First-principles data

optB88-vdW//r2SCAN+rVV10 run on amorphous HfO2 with 6.7 OH per nm², reaction [C6H4FN]H* + Hf(NMe2)4 → [C6H4FN]Hf(NMe2)3* + HNMe2 (Hf(NMe2)4 = tetrakis(dimethylamido)hafnium) at a full inhibitor layer of FC6H4NH2 (bound by FC6H4NH2 + OH* → C6H5NF* + H2O; 3.3 per nm²), 1.19 nm² cell (remark: not checked against measurements; an unconfirmed saddle; one patch of a glass that a learned potential made; other bonds change too) finished: TS energy relative to separated reactants = -0.10 eV, activation energy Ea referenced to the adsorbed state = 1.03 eV
transition-state theory on optB88-vdW//r2SCAN+rVV10 run on pristine TiN(100), reaction [C4H9S]* + MoO2(acac)2 → acac* + [C4H9S]MoO2(acac) (MoO2(acac)2 = bis(acetylacetonato)dioxomolybdenum) at a full inhibitor layer of butanethiol (bound by BuSH → C4H9S* + ½ H2; 5.6 per nm²), less one molecule per cell,, 10 Pa gas pressure, 1.78 nm² cell (remark: not checked against measurements; a higher saddle may lie on the way; a structure isn't fully relaxed; from a constrained structure, not a true saddle; its electronic state is in doubt; other bonds change too; the reference layer relaxed to a lower form; with estimated vibrations) finished: log10 of the net rate per site in s⁻¹ at 150 °C, ignoring competing reactions = -33.9, log10 of the net rate per site in s⁻¹ at 250 °C, ignoring competing reactions = -28.2, log10 of the net rate per site in s⁻¹ at 350 °C, ignoring competing reactions = -24.4